According to r2SCANh, the point defect W(Na)^× in KNaWO2F4 (P4/nmm) (36-atom cell) has a calculated gap between filled and empty levels of 0.620 eV, a net spin moment of the cell of 1 μB and a largest spin moment on one atom of 0.476 μB.
At the vdW-DF-cx level, Ba4Sb3As (P1) shows a density of states within about 0.4 eV of the Fermi level of 0.254 states/eV per atom.
According to r2SCAN, MoRu3Ge4 (R3) has a density of states within about 0.4 eV of the Fermi level of 0.602 states/eV per atom.
According to HSE12, La2InGa(110) surface (Fm-3m) (16.2 Å film) has a calculated band gap of 0.0 eV.
At the PBEsol level, the point defect Ir(Pt) (site 4 of 4) in Fe3Pt5 (P2/m) (1 in 20) shows a substitution energy of 0.4 eV.
At the HSE06 level, the (100) surface of Ag7Cu2 (C2/m) (17.3 Å film) shows a work function of 4.1 eV.
At the HSE06 level, a (100) slab of CaPt2Ga2 (about 8 Å thick (on the ordered crystal's own axes), with Sr for the outermost Ca) shows a work function of 3.6 eV.
At the r2SCAN level, Cl substituting for B (site 1 of 3) in Ta3W3B4 (Cm) (1 in 12) shows a density of states within about 0.4 eV of the Fermi level of 0.365 states/eV per atom.
At the HSE06 level, the point defect Vac(Mg)^× (site 2 of 2) in Mg2AgInS4 (Cm) (32-atom cell) shows a calculated gap between filled and empty levels of 0.000 eV.
At the r2SCAN level, Ta4CoIr3Ge4 (Pm) shows a density of 15.13 g/cm³, a mean distance to the nearest neighbour of 2.495 Å, a lattice constant a of 6.414 Å, a lattice constant b of 3.842 Å, a lattice constant c of 7.348 Å and a β of the conventional cell of 90.04 °.
At the DD-r2SCANH level, Cu substituting for Mg in Mg2Cd3S4Te (I-4m2) (10% Cu) (remark: doubtful: the k-mesh, or the interpolation on it, may be too coarse) shows a calculated widest gap near the Fermi level of 1.433 eV.
At the r2SCAN level, the point defect Sc(Ta) in magnesium ditantalate (P42/mnm) (1 in 8) shows a lattice constant a of 4.740 Å, a lattice constant c of 9.251 Å, a mean distance from the doped site to its 6 nearest neighbours of 2.086 Å and a change in volume per atom of 1.319 %.
At the OFR2 level, Sr4PbS5(110) surface (I4/m) (13.3 Å film) (remark: doubtful: it includes the strain energy of another functional's geometry) shows a surface energy of 0.7 J/m2.
According to rVV10, a neutral Te vacancy (site 3 of 8) in HfZr2PtTe8 (P3m1) (36-atom cell) has a density of states within about 0.4 eV of the Fermi level of 0.440 states/eV per atom.
According to r2SCAN, the point defect Se(S) (site 2 of 2) in Ag2ZnSnS3Te (P1) (1 in 15) has a substitution energy of 0.1 eV.
According to TASK, MgPb2Sn2Se5(100) surface (Imm2) (8.3 Å film) has a calculated band gap of 1.9 eV.